Simulation summary

| formula | space group | functional | result |
|---|---|---|---|
| Ag2NiAu9 | C2/m | WC | electronic density of states near the Fermi level (within about 0.4 eV) 0.420 states/eV per atom |
| ordered In2S2Te0.5Se0.5 | Cm | rev-vdW-DF2 | cell volume per atom 24.7 Å³/atom |